DFT results

* bixbyite diindium trioxide in Ia-3, #206, nearest-neighbor Hf(In)–O(i) pair, charge -1, on the In site with 6 O at 2.13 to 2.23 Å, atom: In with 7 O at 2.14 to 2.59 Å, 2.1 Å from the defect: r²SCAN In Bader charge q (ground state) 1.96 e, shift in the QTAIM atomic charge of In from its value in the defect-free crystal 0.03 e